Computed values

[r²SCAN+rVV10] hydroxylated monoclinic HfO2(-111), with 2.3 terminal OH, 2.3 bridging OH and 2.3 H2O per nm², C atom (in C4H10AlO; bonded to 3 H and Al) of the adsorbed product of the step O-H* + AlMe2(OiPr) → O-AlMe(OiPr)* + CH4, coverage 0.76 per nm² (remark: the product may have lower forms): shortest bond length C-H = 1.09 Å, longest bond length C-H = 1.10 Å, bond length C-Al = 1.96 Å, height above the adsorbate-free surface's top heavy atom = 2.6 Å
[rev-vdW-DF2] reaction HI* → H* + I* on Si-terminated ZrSi₂(021) (axes c < a < b) (remark: this method missed its lab check; the saddle is mainly another motion than the bond's breaking): activation barrier from the adsorbed reactant = 0.15 eV, energy of the transition state relative to the gas-phase reactant = -0.34 eV
[LAK on r²SCAN geometries] ZnO (P63mc) with Re on 2.78% of the Zn sites (1.2×10²¹ cm⁻³), periodic array of neutral dopants, at the undoped r2SCAN lattice, site symmetry 1, no spin-orbit coupling (remark: not checked against measurements; another form is close in energy, and other methods may prefer it): shift of the valence band edge on doping (aligned at the host's cores) = -0.057 eV, spectral weight kept by the valence band edge = 79 %, share of the valence band edge on Re = 1.3 %, spin splitting of the valence band edge (minority minus majority) = 0.023 eV
[HSE06] wurtzite GaN in P63mc, Cd on Ga's site, charge 0, spin 1/2, about Cs symmetry, nucleus: Cd with 4 N at 2.14 to 2.26 Å, part of the defect, 2.26 Å from the atom with the most spin: net spin on the atom (in its Voronoi cell) = 0.041 electrons, net s spin on the atom (in its PAW sphere) = -0.016 electrons, net p spin on the atom (in its PAW sphere) = 0.023 electrons, net d spin on the atom (in its PAW sphere) = 0.041 electrons, net f spin on the atom (in its PAW sphere) = 0.003 electrons
[HSE06] La substitutional at the Mo site of freestanding single-layer 2H-MoSe₂ (remark: such sites, shapes and spins missed their lab check): distance from the La atom to its nearest neighbour, Se (charge +1) = 2.83 Å, Bader charge of the La atom (charge +1) = 1.60 e, distance from the La atom to its nearest neighbour, Se (charge 0) = 2.85 Å, Bader charge of the La atom (charge 0) = 1.58 e, distance from the La atom to its nearest neighbour, Se (charge -1) = 2.83 Å, Bader charge of the La atom (charge -1) = 1.56 e
[PBEsol] Si₀.₅Ge₀.₅(100) with OH on the Si atom and H on the Ge atom of every dimer, alternating sides along the row, band of the rock of CH3 bonded to N (mixed with the antisymmetric deformation of CH3 bonded to N; the highest in wavenumber of 3 such; 3 modes per cell) at the reacting site after the step O-H* + Hf(NMe2)4 → O-Hf(NMe2)3* + HNMe2, 1.2 nm² cell (remark: not checked against measurements; one random arrangement of the alloy; the product may have lower forms; rough, from few k-points): infrared intensity (per cell, summed over both in-plane directions) = 170 km/mol
[r²SCAN+rVV10] (111) surface of germanium with one Br atop every top-layer Ge atom, etch step (*Ge)2GeBr2 + HCl(g) → (*Ge)GeBr2Cl + *GeH (HCl breaking the Ge-Ge back bond; once the site has reacted with 1 Br2), 1.25 nm² cell (remark: an adsorbed atom starts beneath the surface; includes the strain of a crowded layer; other bonds change too; the saddle covers only a later part of the step): Ge-Cl distance at the transition state (a bond that the reaction forms) = 2.48 Å, Ge-H distance at the transition state (a bond that the reaction forms) = 1.69 Å, Cl-H distance at the transition state (a bond that the reaction breaks) = 1.77 Å, Ge-Ge distance at the transition state (a bond that the reaction breaks) = 5.70 Å, lower bound on the transition state's imaginary frequency = 332 cm-1
[HSE06-D3(BJ) on r²SCAN+rVV10 geometries] one Ar atom on free-standing graphene with a Stone-Wales defect (remark: r2SCAN+rVV10 missed its lab check on the few such cases measured; bonds of the sheet break open; partly strain, at r2SCAN+rVV10's lattice constant): energy relative to the free gas (at the transition state for passing through) = 14.63 eV, barrier to pass through the sheet from its physisorption well = 14.74 eV
[r²SCAN+rVV10] clean (110)-oriented RuAl surface, C atom (bonded to H and 2 C, and to Ru of the surface) of intact adsorbed (2,4-dimethylpentadienyl)(ethylcyclopentadienyl)ruthenium, coverage 1.00 per nm² (remark: partly dissociated, with a bond stretched by over 18%): bond length C-H = 1.10 Å, shortest bond length C-C = 1.43 Å, longest bond length C-C = 1.50 Å, bond length C-Ru (to the surface) = 2.22 Å, height above the adsorbate-free surface's top heavy atom = 2.3 Å
[r2SCAN] low-density amorphous InGaZnO₄ (4.75 g/cm³), Zn atom (neighbours O at 1.92 and 1.94 Å; H at 1.53 Å; nearest metal Zn at 2.87 Å; 1.53 Å from the defect) at an O vacancy with one H 3.0 Å away (charge -1; as H on metal; the missing O was bonded to 2 In and 1 Zn; the metals nearest to the vacant site are In at 1.4 Å, In at 2.4 Å, Zn at 2.6 Å, Ga at 3.1 Å and In at 3.7 Å) (remark: such values missed their lab check; a learned potential made the glass; metals trap two of the electrons, and in HSE06 such forms are almost never as stable as charge +1): quadrupole coupling C_Q of ⁶⁷Zn = 51.8 MHz, field-gradient asymmetry η = 0.63
[rev-vdW-DF2] the reaction chd* → cyclo[CH2CHCHCHCHCH]* + H* on Ir(111) precovered with 1.9 (EtCp) per nm², 1.61 nm² cell, chd: 1,3-cyclohexadiene (remark: this method missed its lab check on clean surfaces' barriers; the clean surface's cell may differ in width): energy of the transition state less that on the clean surface, both relative to the gas = 0.46 eV
[r2SCAN] hexagonal Ti₂AlC in P6₃/mmc, no. 194, interstitial N (Nᵢ) diffusion (remark: not checked against measurements; reaching this path from the most stable site may cost more): migration barrier for diffusion within the (001) plane (without zero-point energy) = 1.42 eV, migration barrier for diffusion within the (001) plane (with zero-point energy) = 1.39 eV
[HSE06 on r²SCAN geometries] amorphous Ga₂O₃ (a-Ga₂O₃), H atom (of a hydroxyl; nearest O at 0.976 and 1.94 Å; its O has Ga at 1.88 Å (which has 4 O), Ga at 1.94 Å (5 O)) at interstitial H (charge +1; as a hydroxyl; nearest metals Ga at 2.5 Å, Ga at 2.5 Å, Ga at 2.8 Å, Ga at 2.9 Å and Ga at 3.2 Å) (remark: such values missed their lab check, which had only other elements; a learned potential made the glass; includes a lasting rearrangement of the glass): quadrupole coupling C_Q of ²H = 0.262 MHz, field-gradient asymmetry η = 0.04
[r2SCAN] tetragonal (P42/nmc) ZrO2 with Ge on 3.12% of the cation sites and Sn on 3.12% of the cation sites, stress-free, one quasi-random Zr30GeSnO64 cell (remark: the same calculation in r2SCAN+rVV10 missed its lab check): energy relative to the polar Pca21 phase = 1.6 meV per formula unit
[ωB97M-V/SMD//B3LYP-D4] transition state in the aqueous cleavage of the Hf-N bond of HfF3-NH2 (a cluster model of the oxidised surface of a nitride of Hf) by water, 3 further explicit waters, in pure water, hydrolysis; at this point: Hf-N breaks: Hf-N Wiberg bond order (bond to the leaving group) = 0.11, intrinsic atomic orbital charge on the central Hf = 1.83 e, intrinsic atomic orbital charge on the leaving N = -0.84 e
[DD-PBE0 on HSE06 geometries] wurtzite aluminum nitride in P6₃mc, no. 186, (Hf_Al + Vac_Al) complex, charge -1, spin 1/2, about C1 symmetry, nucleus: Al with 4 N at 1.87 to 1.89 Å, 1.87 Å from the atom with the most spin: net spin on the atom (in its Voronoi cell) = 0.002 electrons
[transition-state theory on RPBE with r²SCAN+rVV10's prefactor] one adsorbed Zn atom at an A-type step (square, {100}-like step face) on Zn(0001) (remark: the same calculation in r2SCAN+rVV10 missed its lab check on barriers): rate per path of hopping along the step's foot (25 °C) = 1.3e+10 s⁻¹, rate per path of hopping along the step's foot (100 °C) = 3.8e+10 s⁻¹, rate per path of hopping along the step's foot (250 °C) = 1.3e+11 s⁻¹
[HSE06] Al-site In near the a-Al₂O₃/a-InGa₃Zn₂O₈ interface, 0.0 Å into the amorphous InGa3Zn2O8 from interface 2, at a site bonded to 4 O (remark: one site in one model; involves a charge at which the stack's own anions bond to each other; not converged with the cell's size; this method missed its lab check): effective correlation energy U (charge +1) = -0.09 eV
[rev-vdW-DF2//r²SCAN+rVV10] OH-terminated α-cristobalite SiO₂(101) (4.9 single silanols/nm²), etch step (*O)SiF3 + HF(g) + H2O(g) → *OH + H2O(g) + SiF4(g) (HF breaking the last Si-O back bond, with H2O as the proton's relay; once the site has reacted with 2 HF), 1.63 nm² cell (remark: not checked against measurements): co-adsorption energy of both molecules before reaction (negative if bound) = -1.29 eV, reaction energy (from the separated reactants to the separated products) = -0.14 eV, reaction energy (from the separated reactants to the separated products, at the best site found) = -0.23 eV, reaction energy (from the separated reactants to the adsorbed products, before desorption) = -0.99 eV, desorption energy of both gaseous products = 0.85 eV
[RPBE] single Ir adatom at a close-packed step of Ni(100) (remark: the same calculation in r2SCAN+rVV10 missed its lab check on metal adatoms; one such structure, met by chance): adsorption energy from the free atom, once it has entered or rearranged the surface = -5.901 eV
[HSE06] cubic carbon (C) in Fd3̄m, no. 227, Au_C defect, charge -1, spin 1, about C3v symmetry, nucleus: C with 4 C at 1.51 to 1.55 Å, 3.99 Å from the atom with the most spin, mean of 3 alike: principal ¹³C hyperfine value (smallest in size) = 9.75 MHz, principal ¹³C hyperfine value (middle in size) = 9.86 MHz, principal ¹³C hyperfine value (largest in size) = 13.4 MHz, core-polarization part of the isotropic ¹³C hyperfine coupling = -0.94 MHz
[ωB97M-V/C-PCM//B3LYP-D4] hydrolysis of the Al–N bond in the AlN cluster model AlCl₂(H₂O)-NH₂ by H2O in aqueous solution, 3 further explicit waters, in pure water, hydrolysis (remark: this method missed its lab check; the metal has fewer neighbors than in many solids, so may react far more easily than its film; the metal may hold too few waters; ωB97M-V's barriers on metals are below measured ones): Gibbs energy barrier at 25 °C (largest rise from the reactants or any minimum reached first) = 45.4 kJ/mol, log10 of the Eyring rate per bond in s⁻¹ (25 °C, in pure water) = 4.8
[DD-PBE0 on r²SCAN+rVV10 geometries] PbTiO₃ in its perovskite form, (111) film at -2% biaxial strain, space group P1 (remark: not checked against measurements; functionals give different space groups; one mode may be slightly unstable): theoretical band gap = 2.88 eV
[PBEsol on HSE06 geometries] alpha-quartz germanium dioxide in P3₁21, no. 152, S_O defect, charge +1, spin 1/2, about C1 symmetry, nucleus: O with 2 Ge at 1.75 to 1.76 Å, 2.94 Å from the atom with the most spin (remark: a lower, rearranged state exists): isotropic ¹⁷O hyperfine coupling a = -21.6 MHz, axial ¹⁷O hyperfine coupling b (A∥ = a + 2b) = -8.54 MHz, quadrupole coupling eQVzz/h of ¹⁷O = -6.85 MHz, net spin on the atom (in its Voronoi cell) = 0.058 electrons
[HSE06] B1 magnesium oxide, Zn_Mg defect, charge +1, spin 1/2, about D2h symmetry, nucleus: O with 1 Zn at 2.07 Å and 5 Mg at 2.11 to 2.16 Å, 2.9 Å from the atom with the most spin, mean of 2 alike: principal ¹⁷O hyperfine value (smallest in size) = 7.95 MHz, principal ¹⁷O hyperfine value (middle in size) = 8.10 MHz, principal ¹⁷O hyperfine value (largest in size) = -57.3 MHz, core-polarization part of the isotropic ¹⁷O hyperfine coupling = 18.3 MHz
[r2SCAN] threefold-coordinated Si atom bonded to two Si and one O, close to the interface of HfO₂/SiO₂ on Si(001), 0.6 Å into the Si from interface 1, the upper (001) face of Si against SiO2, total charge 0, reaction: Si-H + H2O → Si-OH + H2 (remark: one path at one site in one model; r2SCAN's zero-point terms may not suit the hybrids; not checked against measurements): energy of the transition state relative to the neutral passivated site alone and H2O in the gas = 1.63 eV
[RPBE on r²SCAN geometries] trigonal divanadium nitride (V₂N) in P3̄1m, no. 162, interstitial Cr (Crᵢ) diffusion (remark: not checked against measurements): migration barrier (within the (001) plane) = 1.18 eV, migration barrier (in all three dimensions) = 1.41 eV, solution energy at the highest saddle (against bulk Cr) = 5.57 eV
[r²SCAN+rVV10 with PBEsol's Born charges and ε∞] (Na, Ta) co-substituted perovskite SrTiO₃ (2 Na on Sr sites and 2 Ta on Ti sites per 8 formula units), one quasi-random cell, stress-free, space group Cm, pseudocubic axes a ≤ b ≤ c, single domain at 0 K and fixed strain (remark: this method missed its lab check; the field probably drives it into or near another form; the cell is polar, so this may be a frozen ferroelectric's response; its force constants are noisier than usual; omits the quantum motion that keeps real SrTiO3 non-polar): polarization induced by 1 MV/cm (along c, in the softer sense) = 25.61 μC/cm², energy density stored at 1 MV/cm (along c, in the softer sense) = 12.15 J/cm³
[LAK on r²SCAN geometries] amorphous In-Ga-Zn oxide (In:Ga:Zn = 2:3:1), O atom (bonded to 1 In and 3 Ga; to 1 In and 2 Ga without the defect; 3.67 Å from the defect) at an O vacancy holding one H (charge -1; as H on metal; the missing O was bonded to 1 In, 2 Ga and 1 Zn; nearest metals Ga at 1.6 Å, Ga at 1.8 Å, Zn at 2.5 Å, In at 2.8 Å and Ga at 3.3 Å) (remark: such values missed their lab check; a learned potential made the glass; metals trap two of the electrons, and in HSE06 such forms are almost never as stable as charge +1): quadrupole coupling C_Q of ¹⁷O = -1.63 MHz
[rev-vdW-DF2] clean (111) surface of platinum, band of the symmetric Ru-O stretch of O bonded to Pt and Ru (one mode per cell) at the reacting site after the step RuO4 → RuO3* + O*, 1.1 nm² cell (remark: the product may have lower forms): mean length of the stretching bonds = 1.792 Å
[r2SCAN] amorphous Ga-Zn oxide (Ga:Zn = 1:2), Ga atom (bonded to 4 O; 3.24 Å from the defect) at interstitial H (charge -1; as H on metal; nearest metals Zn at 1.7 Å, Ga at 1.7 Å, Zn at 2.7 Å, Zn at 3.0 Å and Zn at 3.1 Å) (remark: such values missed their lab check; a learned potential made the glass; usually not the lowest form at this charge): quadrupole coupling C_Q of ⁷¹Ga = 16.7 MHz, field-gradient asymmetry η = 0.81
[G0W0@ωB97X-D3(BJ)//ωB97X-D3(BJ)] gaseous AlCl2(NC4H8), name: dichloro(pyrrolidino)aluminium (remark: not checked against measurements): binding energy of occupied level 20 (counted from the highest, with levels of like energy grouped) = 24.1 eV, binding energy of occupied level 21 (counted from the highest, with levels of like energy grouped) = 25.0 eV, binding energy of occupied level 22 (counted from the highest, with levels of like energy grouped) = 28.2 eV